Mn6RhPt [P4/mmm] was studied in r²SCAN, where its formation energy equals -0.39 eV per atom.